O6 Tc2 W1 (P4<sub>2</sub>/mnm) by r2SCAN → maximum local magnetic moment 1.05 Bohr magnetons, net magnetization 0.00 T, spin polarization ratio at the Fermi energy (absolute value) 0.0 %, FM stabilisation energy against the most favourable competing order -157.2 meV per magnetic atom
Cu4 S4 Ti1 (I-42m) by DD-r2SCANH with spin-orbit coupling → theoretical E<sub>gap</sub> 2.3 eV
CaMnO2Cl (Cmcm) by r2SCAN+U → maximum local magnetic moment 3.20 Bohr magnetons, net magnetization 0.00 T, FM stabilisation energy against the most favourable competing order -51 meV per magnetic atom
Ir4 La1 Mn2 Si2 (I4/mmm) by r2SCAN → net magnetization 0.0 Bohr magnetons per atom
Rh1 Tc3 (Pmmn) by r2SCAN → energy relative to the most stable decomposition products 24 meV atom⁻¹, Fermi-level density of states 0.84 per eV per atom
F6 Rb2 Si1 (P-3m1) by HSE06 → theoretical E<sub>gap</sub> 9.7 eV
Li2CrSe2 (I-42d) by r2SCAN+rVV10 → E<sub>f</sub> -1.0 eV/atom
ZnBe2Cl6 (I-42d) by PBE → E<sub>f</sub> -1.4 eV/atom
Al4 Au3 U1 (P4/mmm) by the free ion's multiplets → effective magnetic moment of the free f ion at 300 K 3.8 Bohr magnetons
Br1 Ge2 H1 S4 (P1) by r2SCAN+D4 → ρ 3.09 g cm⁻³, energy relative to the most stable decomposition products 7 meV atom⁻¹
tetragonal Sr<sub>2</sub>FeOsO<sub>6</sub> by r2SCAN → maximum local magnetic moment 3.82 Bohr magnetons, net magnetization 0.00 T
Li3Ti2VO6 (C2/m) by r2SCAN → cell volume per atom 9 Å3/atom